Calculated properties

- RaBe<sub>2</sub>N<sub>2</sub> (I4/mcm, No. 140): DFT (r2SCAN) hole effective mass m<sub>h</sub>* in the (001) plane 1.4 m_0
- AgAu<sub>5</sub>Al (P4/mmm, No. 123): DFT (r2SCAN) ρλ along the worst axis 11.4 ×10⁻¹⁶ Ω m²
- Y<sub>12</sub>Fe<sub>6</sub>Zn (Im-3, No. 204): DFT (r2SCAN) local magnetic moment on Y -0.15 μ_B, local magnetic moment on Fe 2.26 μ_B
- Zr<sub>2</sub>MnFe (P4/mmm, No. 123): DFT (r2SCAN) 450 nm reflectance 45 %, 550 nm reflectance 43 %, 633 nm reflectance 45 %, 650 nm reflectance 46 %
- YMgInGe<sub>2</sub> (P3m1, No. 156): DFT (r2SCAN) wavelength at the reflectance minimum 530 nm, reflectivity at the dip wavelength 47 %
- CaSn<sub>2</sub>S<sub>3</sub> (I4/mmm, No. 139): r2SCAN shifted to the HSE06 gap n<sub>⊥c</sub> (λ = 589 nm) 4.64, refractive index along the c axis at 589 nm 4.14
- MgTiZn<sub>2</sub> (P4/mmm, No. 123): DFT (r2SCAN) real dielectric function ε<sub>1</sub>(633 nm) 6.1, Im(ε) at 633 nm 21
- AgScTe<sub>2</sub> (P-42<sub>1</sub>m, No. 113): r2SCAN+rVV10 n-type DOS effective mass 2.3 m_0, N<sub>c</sub> at 300 K 8.7e+19 per cm³, energy offset of the second conduction band from the first 0.00 eV, hole eff. mass 0.38 m_0, valence band DOS mass 0.37 m_0, effective density of states in the valence band at 300 K 5.6e+18 per cm³
- Zr<sub>9</sub>In<sub>2</sub>Sn (P4/mmm, No. 123): DFT (r2SCAN) interband part of Im ε(ω) at a photon energy of 0.5 eV 79, interband part of Im ε(ω) at a photon energy of 0.75 eV 64, interband part of Im ε(ω) at a photon energy of 1 eV 47, interband part of Im ε(ω) at a photon energy of 1.25 eV 37, interband part of Im ε(ω) at a photon energy of 1.5 eV 29, interband part of Im ε(ω) at a photon energy of 2 eV 20
- Sr<sub>3</sub>PdIn<sub>3</sub>Ge<sub>2</sub> (P-62m, No. 189): DFT (r2SCAN) shear modulus 34.0 GPa, Young modulus 83.7 GPa, Poisson's ratio ν 0.23, ρ<sub>calc</sub> 6.20 g/cm3, bulk modulus 51.2 GPa, A^U 0.31
- LaScO3 (P63/mmc): DFT (r2SCAN) electron effective mass 1.00 m_0
- Ca<sub>4</sub>CrCo<sub>2</sub>C<sub>5</sub> (C2/m, No. 12): DFT (r2SCAN) mean Bader atomic volume of calcium 14.0 Å3, mean Bader atomic volume of chromium 18.4 Å3, mean Bader atomic volume of cobalt 20.5 Å3, mean Bader atomic volume of carbon 15.7 Å3
- LiAgPtCl6 (P-31c): DFT (r2SCAN) hole effective mass m<sub>h</sub>* in the (001) plane 2.0 m_0, effective hole mass along the crystallographic c axis 1.0 m_0
- cubic PbVO<sub>3</sub> (Pm-3m, No. 221): r2SCAN+U magnetic moment per atom 0.2 Bohr magnetons per atom
- Ba4PbSe5 (I4): r2SCAN+rVV10 shifted to the HSE06 gap refractive index in the long-wavelength limit 2.38, clamped-ion dielectric permittivity ε(∞) 5.67, index of refraction at 589 nm 2.56, optical birefringence (λ → ∞) 0.015, refractive-index anisotropy at 589 nm 0.053, Abbe's number 9.3
- Zr<sub>6</sub>ZnSn (Pm-3, No. 200): DFT (r2SCAN) bare intraband plasma frequency ħω_p 3.34 eV, energy of the lowest plasmon mode 15.95 eV, negative of the ratio of the real to the imaginary part of the permittivity at 633 nm 0.41, solar absorptance of an opaque sample 34 %, visible light transmittance of a 10 nm film 22 %, mean ε2 over 800–2500 nm (interband only, no Drude term) 62